DFT results

[r²SCAN] Bi2Au2NaK3 (Pm, monoclinic): unit-cell edge length a = 6.276 angstrom, b = 6.502 angstrom, c lattice constant = 6.815 angstrom
[HSE06] CaSr5O6 (C2/m, monoclinic): unit-cell edge length a = 6.245 angstrom, b = 10.82 angstrom, c lattice constant = 6.240 angstrom